Simulation summary

α-quartz silicon dioxide, complex formed by Cu at an interstitial site and Zr replacing Si (Cu_i–Zr_Si), charge 0, spin 1/2, about C1 symmetry, nucleus: O with 1 Si at 1.59 Å and 1 Zr at 2.00 Å, 2.44 Å from the atom with the most spin by HSE06 (remark: this charge is never the stable one) => isotropic ¹⁷O hyperfine coupling a -44.0 MHz, axial ¹⁷O hyperfine coupling b (A∥ = a + 2b) -15.3 MHz, quadrupole coupling eQVzz/h of ¹⁷O -2.58 MHz, field-gradient asymmetry η 0.38, net spin on the atom (in its Voronoi cell) 0.106 electrons, net s spin on the atom (in its PAW sphere) 0.005 electrons
IGZO (space group P2/m, monoclinic), complex formed by the In vacancy and Mg replacing Zn (V_In–Mg_Zn), ordered cation arrangement, at the In site with 6 O nearest neighbours, mean distance 2.19 Å, net magnetization 1 μB in charge state 0 and 2 μB in charge state -1, metastable structure in charge state 0 by HISS (remark: the same atoms are lower as another defect; may be a broken-symmetry spin state; the pair isn't bound at some charges; from an extrapolated curve; such barriers missed their lab check, and real ones can be far lower) => classical capture barrier from the configuration-coordinate curves (electron capture at charge 0) 0.84 eV, Marcus capture barrier (electron capture at charge 0) 1.24 eV, classical capture barrier from the configuration-coordinate curves (hole capture at charge -1) 0.04 eV, Marcus capture barrier (hole capture at charge -1) 0.06 eV
silicon, complex formed by a substitutional S impurity and a substitutional Au impurity (S_Si–Au_Si), charge 0, spin 1/2, about Cs symmetry, nucleus: S with 3 Si at 2.31 Å and 1 Au at 2.77 Å, part of the defect, 2.77 Å from the atom with the most spin by HSE06 (remark: the isotropic part lacks core polarization) => principal ³³S hyperfine value (smallest in size) -0.11 MHz, principal ³³S hyperfine value (middle in size) -1.39 MHz, principal ³³S hyperfine value (largest in size) -1.80 MHz
theta-aluminium oxide, complex formed by Mg replacing Al and Ga replacing Al (Mg_Al–Ga_Al), charge 0, spin 1/2, on the Al site with 4 O at a mean 1.77 Å and the Al site with 6 O at a mean 1.93 Å, about C1 symmetry, nucleus: O with 2 Al at 1.72 to 1.73 Å and 1 Mg at 1.96 Å, 2.87 Å from the atom with the most spin by DD-PBE0 on HSE06 geometries (remark: HSE06, which gave the structure, may spread the hole too far) => isotropic ¹⁷O hyperfine coupling a -4.91 MHz, axial ¹⁷O hyperfine coupling b (A∥ = a + 2b) -4.28 MHz, quadrupole coupling eQVzz/h of ¹⁷O 3.14 MHz, net spin on the atom (in its Voronoi cell) 0.022 electrons
amorphous In2O3 (a-In2O3), O atom (bonded to 4 In; 3.12 Å from the defect) at an O vacancy (charge 0; the missing O was bonded to 4 In; nearest metals In at 2.0 Å, In at 2.1 Å, In at 2.3 Å, In at 2.8 Å and In at 3.4 Å) by r2SCAN (remark: not checked against measurements; a learned potential made the glass; the structure isn't a minimum in HSE06; it may ionize in a larger cell; with the core hole its sign may differ) => initial-state O 1s binding-energy shift (relative to its element's mean in the defect-free film) 0.32 eV, initial-state O 1s binding-energy shift (relative to the same atom without the defect) 0.23 eV
interstitial oxygen close to the interface of o-Hf0.5Zr0.5O2(100) with amorphous SiO2, 0.2 Å into the orthorhombic Hf0.5Zr0.5O2 from interface 1, bonded to 1 Hf + 2 Zr at charge +1, bonded to 1 Hf + 2 Zr at charge -2 by HSE06 (remark: one site in one model; the defect moves or rebonds away from this site; this method missed its lab check; includes rebonding) => mass-weighted displacement ΔQ between the charge states (0/-2) 11.9 amu^½ Å
gaseous Hf(NMe2)3(OSiH3), name: tris(dimethylamido)(siloxo)hafnium by PBE0-D3(BJ)//ωB97X-D3(BJ) (remark: not checked against measurements; the ion is at best metastable) => adiabatic electron affinity -0.54 eV, anion vertical detachment energy 0.83 eV
MgF2(110), ligand transfer F* + GaCl3 → Cl* + GaFCl2, which hands Cl to a top Mg atom (originally bonded to 5 F), 1.58 nm² surface cell by r²SCAN+rVV10 (remark: the ligand ends on another atom) => zero-point correction to the reaction energy (from the separated reactants to the separated products) -0.01 eV
Ge_Zr in a-Ru50Zr50, arithmetic mean over sites by r2SCAN (remark: this method missed its lab check; a learned potential made the glass; only 1 site gave a value; sites were chosen for an easy hop of the host's atom) => activation energy of the vacancy hop relative to Zr's own (barrier difference less binding) -0.21 eV
bare InAs(110), etch step *In + *AsH2 + HF(g) → *In-F + AsH3(g) (HF turning AsH2 into AsH3; once the site has reacted with 2 HF), 1.57 nm² cell by HSE06-D3(BJ)//r²SCAN+rVV10 (remark: not checked against measurements; a higher saddle may lie on the way; the saddle covers only a later part of the step) => activation barrier (from the adsorbed state) 0.39 eV, transition-state energy (relative to the separated reactants) -0.23 eV, overall barrier (largest rise from any state to a later one, desorption included) 1.48 eV
amorphous phase of In-Ga-Zn-O with 4:1:1 cation stoichiometry, In atom (bonded to 5 O; 3.17 Å from the defect) at an O vacancy holding two H (charge 0; as two H on metals; the missing O was bonded to 4 In; nearest metals In at 2.1 Å, In at 2.2 Å, In at 2.3 Å, In at 2.4 Å and Ga at 3.2 Å) by r2SCAN (remark: such values missed their lab check, which had only other elements; a learned potential made the glass) => quadrupole coupling C_Q of ¹¹⁵In 212 MHz, field-gradient asymmetry η 0.80
ruthenium monosilicide (space group Pm-3m, cubic), Mo at an interstitial site (Mo_i) by optB86b-vdW on r²SCAN geometries (remark: not checked against measurements; it pushes an atom of Ru off its site) => solution energy (against bulk Mo) 7.29 eV